Calculated properties

[r2SCAN] amorphous In-Ga mixed oxide with a molar In-to-Ga ratio of 1:5, Ga atom (bonded to 4 O at 1.85 to 1.94 Å), pristine, quenched model 7 (remark: such values missed their lab check; a learned potential made the glass): NQCC C_Q for Ga-71 = -16.5 MHz, asymmetry parameter of the nuclear quadrupole interaction = 0.85
[rev-vdW-DF2] Si3H8* + Br* → SiH3SiH2SiH2* + HBr* on Si-terminated Mo3Si(110) with a Br precoverage of 7.4 per nm², slab cell with a surface area of 1.35 nm² (remark: this method missed its lab check on clean surfaces' barriers; it may split as it lands; the barrier may be too high, as the path starts above the reactants' lowest state; the layer rearranges into a higher form than its reference, and a lower one may exist): activation energy Ea (reference: reactants adsorbed separately) = 2.11 eV